Simulation summary

| crystal | symmetry | method | volume [Å³ per atom] |
|---|---|---|---|
| cubic Ba$_2$AuAs | Fm$\bar{3}$m | vdW-DF2 | 35.1 |